NiMnAl2O6 in R3 was studied in r²SCAN+U, where its theoretical minimum direct band gap equals 2.40 eV. Within PBEsol, K4Sc3Ti2S10 in C2/m is found to have a theoretical band gap of 0.00 eV.